Calculated properties

Ba2Ga(OH)7 (C2/c) was studied in r2SCAN meta-GGA, where its mean atoms-in-molecules (AIM) charge on Ba equals 1.65 e, its mean atoms-in-molecules (AIM) charge on Ga equals 2.01 e, its mean atoms-in-molecules (AIM) charge on O equals -1.32 e and its mean atoms-in-molecules (AIM) charge on H equals 0.56 e.
Y2AlGe (Amm2) was studied in r2SCAN meta-GGA, where its mean atoms-in-molecules (AIM) charge on Y equals 1.50 e, its mean atoms-in-molecules (AIM) charge on Al equals -0.63 e and its mean atoms-in-molecules (AIM) charge on Ge equals -2.37 e.
Sr2CdO2Br2 (C2/m) was studied in r2SCAN meta-GGA, where its mean atoms-in-molecules (AIM) charge on Sr equals 1.60 e, its mean atoms-in-molecules (AIM) charge on Cd equals 1.10 e, its mean atoms-in-molecules (AIM) charge on O equals -1.35 e and its mean atoms-in-molecules (AIM) charge on Br equals -0.80 e.
Within r2SCAN+rVV10, C12H14Br2N2Zn (C2/c) is found to have a mean atoms-in-molecules (AIM) charge on N of -1.22 e, a mean atoms-in-molecules (AIM) charge on H of 0.17 e, a mean atoms-in-molecules (AIM) charge on Zn of 1.10 e, a mean atoms-in-molecules (AIM) charge on C of 0.02 e and a mean atoms-in-molecules (AIM) charge on Br of -0.64 e.
Within r2SCAN meta-GGA, Sr6AlIr2O12 (C2/m) is found to have a mean atoms-in-molecules (AIM) charge on Sr of 1.59 e, a mean atoms-in-molecules (AIM) charge on Al of 2.59 e, a mean atoms-in-molecules (AIM) charge on Ir of 1.88 e and a mean atoms-in-molecules (AIM) charge on O of -1.33 e.
Na2PtI6 (R-3) was studied in r2SCAN+rVV10, where its mean atoms-in-molecules (AIM) charge on Na equals 0.86 e, its mean atoms-in-molecules (AIM) charge on Pt equals 0.14 e and its mean atoms-in-molecules (AIM) charge on I equals -0.31 e.
Rb3AgCu2Cl8 (C2/m) was studied in r2SCAN+U+rVV10, where its mean atoms-in-molecules (AIM) charge on Rb equals 0.88 e, its mean atoms-in-molecules (AIM) charge on Ag equals 0.72 e, its mean atoms-in-molecules (AIM) charge on Cu equals 0.90 e and its mean atoms-in-molecules (AIM) charge on Cl equals -0.65 e.
CeRuAsO (P4/nmm) was studied in r2SCAN meta-GGA, where its mean atoms-in-molecules (AIM) charge on Ce equals 2.02 e, its mean atoms-in-molecules (AIM) charge on Ru equals -0.24 e, its mean atoms-in-molecules (AIM) charge on As equals -0.46 e and its mean atoms-in-molecules (AIM) charge on O equals -1.32 e.